amorphous InGaZnO4 of low density (5.24 g/cm³), O vacancy holding one H (charge 0; as H on metal; the missing O was bonded to 1 In, 1 Ga and 1 Zn; nearest metals Zn at 2.1 Å, Ga at 2.2 Å, In at 2.3 Å, Zn at 2.8 Å and In at 3.0 Å) | HSE06 hybrid DFT (remark: not checked against measurements; a learned potential made the glass) | energy relative to the mean of the two neighbouring charge states (positive if this form is never stable): 0.55 eV
amorphous Ga-Zn-O with Ga:Zn = 1:1, O vacancy (charge +1; the missing O was bonded to 1 Ga and 3 Zn; nearest metals Zn at 1.9 Å, Zn at 2.0 Å, Zn at 2.1 Å, Ga at 2.1 Å and Ga at 3.2 Å) | HSE06 hybrid DFT (remark: not checked against measurements; a learned potential made the glass) | energy relative to the mean of the two neighbouring charge states (positive if this form is never stable): 1.32 eV
amorphous multicomponent oxide with In, Ga and Zn cations in a mole ratio of 2:3:1, O vacancy (charge +1; the missing O was bonded to 2 In and 2 Ga; nearest metals Ga at 1.8 Å, Ga at 2.1 Å, In at 2.2 Å, In at 2.5 Å and Zn at 3.3 Å) | HSE06 hybrid DFT (remark: not checked against measurements; a learned potential made the glass) | energy relative to the mean of the two neighbouring charge states (positive if this form is never stable): 1.80 eV
amorphous In-Ga-Zn oxide (In:Ga:Zn = 1:1:2), O vacancy (charge +1; the missing O was bonded to 2 In, 1 Ga and 1 Zn; nearest metals Ga at 1.9 Å, In at 2.1 Å, Zn at 2.5 Å, In at 2.7 Å and Ga at 3.0 Å) | HSE06 hybrid DFT (remark: not checked against measurements; a learned potential made the glass) | energy relative to the mean of the two neighbouring charge states (positive if this form is never stable): 0.54 eV
amorphous multicomponent oxide with In, Ga and Zn cations in a mole ratio of 1:3:2, O vacancy (charge +1; the missing O was bonded to 1 Ga and 3 Zn; nearest metals Zn at 1.4 Å, Ga at 1.6 Å, Ga at 3.2 Å, Zn at 3.2 Å and Ga at 3.6 Å) | HSE06 hybrid DFT (remark: not checked against measurements; a learned potential made the glass) | energy relative to the mean of the two neighbouring charge states (positive if this form is never stable): 0.98 eV
amorphous multicomponent oxide with In, Ga and Zn cations in a mole ratio of 1:3:6, O vacancy holding one H (charge 0; as H on metal; the missing O was bonded to 1 Ga and 3 Zn; nearest metals Zn at 1.6 Å, Zn at 1.7 Å, Zn at 1.8 Å, Zn at 3.5 Å and Zn at 3.5 Å) | HSE06 hybrid DFT (remark: not checked against measurements; a learned potential made the glass) | energy relative to the mean of the two neighbouring charge states (positive if this form is never stable): 0.81 eV
amorphous Ga-Zn-O with Ga:Zn = 2:1, O vacancy holding one H (charge 0; as H on metal; the missing O was bonded to 2 Ga and 1 Zn; nearest metals Zn at 1.6 Å, Ga at 1.9 Å, Ga at 2.2 Å, Zn at 3.3 Å and Zn at 3.6 Å) | HSE06 hybrid DFT (remark: not checked against measurements; a learned potential made the glass) | energy relative to the mean of the two neighbouring charge states (positive if this form is never stable): 1.47 eV
amorphous Ga2O3, O vacancy holding one H (charge 0; as H on metal; the missing O was bonded to 3 Ga; nearest metals Ga at 1.4 Å, Ga at 1.8 Å, Ga at 2.6 Å, Ga at 3.4 Å and Ga at 3.5 Å) | HSE06 hybrid DFT (remark: not checked against measurements; a learned potential made the glass) | energy relative to the mean of the two neighbouring charge states (positive if this form is never stable): 1.15 eV
amorphous In-Ga oxide (In:Ga = 1:1), O vacancy (charge +1; the missing O was bonded to 1 In and 2 Ga; nearest metals Ga at 1.7 Å, Ga at 1.8 Å, In at 2.5 Å, In at 3.5 Å and In at 3.8 Å) | HSE06 hybrid DFT (remark: not checked against measurements; a learned potential made the glass) | energy relative to the mean of the two neighbouring charge states (positive if this form is never stable): 1.82 eV